Calculated properties

formula; method; remark; calculated gap with tail states [eV]
amorphous Al51Sr29Si20 oxide; hybrid DFT (HSE06); a learned potential made the glass; 4.970